Simulation summary

| crystal | symmetry | case | theory | remark | result |
|---|---|---|---|---|---|
| zirconium copper silicide Zr3Cu4Si4 | Immm | r2SCAN structure, axes a < b < c | HSE06 | - | ρλ along the a axis at constant λ 24.5 ×10⁻¹⁶ Ω m²; (ρ₀λ)_b, constant mean free path 15.4 ×10⁻¹⁶ Ω m²; ρλ along the c axis at constant λ 19.7 ×10⁻¹⁶ Ω m²; ρ·λ (constant-MFP model, with ρ taken as 3/Tr σ) 19.2 ×10⁻¹⁶ Ω m² |
| gas-phase reaction Mo(CO)5(py) → Mo(CO)4(py) + CO | - | py: pyridine | PBE0-D3(BJ) | - | d(Mo-C) to the leaving ligand in the reactant 2.040 Å; total Wiberg-Mayer bond index to the leaving ligand 0.83; relaxed bond force constant k_relaxed for the bond that dissociates 204 N/m; sum of Bader atomic charges over the leaving ligand in the reactant -0.27 e; electronic dissociation energy with fragments kept at their geometries in the reactant 190 kJ mol⁻¹ |
| copper | Fm-3m | unsupported (110) film with a thickness of 0.25 nm, made, 2 atomic layers, 300 K, current along [001] | RPBE on rescaled r2SCAN geometries | not checked against measurements | ballistic conductance per unit width at E − EF = -0.2 eV 3.78 G₀/nm; ballistic conductance per unit width at E − EF = -0.1 eV 4.05 G₀/nm; ballistic conductance per unit width at E − EF = +0.1 eV 4.42 G₀/nm; ballistic conductance per unit width at E − EF = +0.2 eV 4.59 G₀/nm |
| cyclo[C(CH3)(SiI3)CHCHCHCH] on Si-terminated PtSi(011) (axes b < a < c) | - | - | rev-vdW-DF2 | this method missed its lab check on binding energies | harmonic Gibbs free energy of adsorption at 10 Pa and 200 °C -0.29 eV; harmonic Gibbs free energy of adsorption at 10 Pa and 300 °C 0.04 eV; harmonic Gibbs free energy of adsorption at 10 Pa and 400 °C 0.36 eV |